Calculated properties

ordered GaP₀.₂As₀.₆Sb₀.₂ (space group Imm2, no. 44) by HSE06 -> theoretical bandgap energy 1.05 eV
Ga₂In₅P₅As₂ (space group R3m, no. 160), +0.75% biaxial strain in the (0001) plane by r2SCAN (remark: without LO-TO splitting) -> highest phonon wavenumber at q = 0 (without LO–TO splitting) 363 cm⁻¹
BiSO₃F (space group P2₁/m, no. 11) by HSE06 -> theoretical bandgap energy 4.56 eV
Al₂Hf₃B₄ (space group R32, no. 155), -0.8% uniaxial strain along [1-100] by r2SCAN -> frequency of the lowest Γ-point optical mode (negative values denote imaginary frequencies) 114.8 cm⁻¹
PdTi₂B₂ (space group Cmmm, no. 65) by AM05 -> near-Fermi-level density of states (DOS, window half-width ≈ 0.2 eV) 0.561 states/eV per atom
Ca4Mg2SSe5 (space group C2/m) by PET-OMat-S+D3(BJ) (machine-learned potential) -> enthalpy of formation -1.84 eV/atom
AlAu₂Ca (space group R-3m, no. 166) by HSE12 -> theoretical bandgap energy 0.00 eV
Zr₂MgN (space group R3m, no. 160) by vdW-DF2 -> near-Fermi-level density of states (DOS, window half-width ≈ 0.2 eV) 0.718 states/eV per atom, mean magnitude of the group velocity on the Fermi surface 3.020 10⁵ m/s
Al₃GaBAs₅ (space group R3m, no. 160), -1.5% biaxial strain in the (0001) plane by PBEsol -> theoretical bandgap energy 0.31 eV
AuS (gold monosulfide) (space group C2/m, no. 12), -2.25% biaxial strain in the (100) plane by r2SCAN+D3(BJ) -> volume per atom 21.4 Å³/atom
PbSrCl₄ (space group P4/mmm, no. 123) by PBEsol -> K0 41 GPa
Ba2STe (space group R-3m) by r2SCAN (remark: without LO-TO splitting) -> highest phonon wavenumber at q = 0 (without LO–TO splitting) 172 cm⁻¹
PdSiS₄ (space group C2/m, no. 12) by RPA@r2SCAN -> enthalpy of formation -0.57 eV/atom
ordered Ga₁.₅Al₀.₅P₀.₅As₀.₅Bi (space group Pmm2, no. 25) by PBEsol -> K0 55 GPa
ordered Ge₀.₅Si₂.₅C (space group Amm2, no. 38) by PBEsol -> enthalpy of formation 0.30 eV/atom
TaVCo6 (space group Cmmm) by PBEsol -> polycrystalline longitudinal sound velocity 6.010 km/s, aggregate shear-wave velocity VS 3.260 km/s, elastic Debye temperature θD 483.7 K
ordered Cs₀.₆Li₀.₄Br (space group Imm2, no. 44) by r2SCAN -> ε(0) 6.9
Rh₂Ta (space group Cmmm, no. 65), +1.6% biaxial strain in the (001) plane, other dimensions held by PBEsol (remark: without LO-TO splitting) -> highest phonon wavenumber at q = 0 (without LO–TO splitting) 223 cm⁻¹
wurtzite GaN (space group P63mc), +3% biaxial strain in the (10-10) plane, other dimensions held by PBE0 -> theoretical minimum direct energy gap 3.332 eV, strain-induced change in total energy 28.87 meV/atom, average in-plane stress (σxx + σyy)/2 (tensile > 0) 12.77 GPa; vs experiment: unstrained GaN (2H, P63mc): band gap = 3.39 eV (direct)
GeSbSe₃ (space group R-3, no. 148) by r2SCAN+D3(BJ) -> volume per atom 26.8 Å³/atom
SnCoCa (space group P4/nmm, no. 129) by LDA -> near-Fermi-level density of states (DOS, window half-width ≈ 0.2 eV) 0.863 states/eV per atom, electron spin polarization in an energy window around EF 18.31 %, largest local magnetic moment (spin contribution) 0.399 Bohr magnetons
SnCd₄Se₅ (space group I4/mmm, no. 139), -2% uniaxial strain along [110] by PBEsol -> near-Fermi-level density of states (DOS, window half-width ≈ 0.2 eV) 0.183 states/eV per atom, strain-induced change in total energy 2.544 meV/atom, σ_uniaxial (tensile > 0) -1.942 GPa
Al₂Sr₃As₄ (space group C2/c, no. 15), +1.5% biaxial strain in the (100) plane by PBEsol (remark: doubtful) -> mean high-frequency relative permittivity 9.562, mean long-wavelength refractive index 3.092
AuKH₃ (space group I4/mmm, no. 139) by HSE06 -> a 5.960 Å, c-axis lattice parameter 8.569 Å, mass density 5.218 g cm⁻³, mean nearest-neighbour (NN) spacing 1.924 Å, average distance from Au to its 2 nearest neighbors 1.652 Å
AlWMo₂ (space group Fm-3m, no. 225) by EAM (force field) -> polycrystalline longitudinal sound velocity 5.375 km/s, aggregate shear-wave velocity VS 2.796 km/s, elastic Debye temperature θD 366.9 K
Mg4SSe3 (space group Amm2) by TM -> volume per atom 25.0 Å³/atom
FeCa₂N₂ (space group C2/m, no. 12) by r2SCAN (remark: not the ground state) -> magnetic moment 0.41 μB/atom
VTa₃Zn₆O₁₆ (space group Cm, no. 8) by PBEsol (remark: doubtful) -> hole effective mass mh* harmonically averaged over directions 2.136 mₑ
Au₂W (space group Immm, no. 71) by PBEsol -> enthalpy of formation 0.46 eV/atom
CdBeO₂ (space group Pmn2₁, no. 31) by N12 -> frequency of the lowest Γ-point optical mode (negative values denote imaginary frequencies) 77.77 cm⁻¹, mean high-frequency relative permittivity 4.710, mean long-wavelength refractive index 2.170
AgCa₂O₆I (space group R3, no. 146), +4.5% uniaxial strain along [1-100] by PBEsol -> ε(0) 9.9
TiBiS2 (space group P-6m2) by LDA -> frequency of the lowest Γ-point optical mode (negative values denote imaginary frequencies) 44.11 cm⁻¹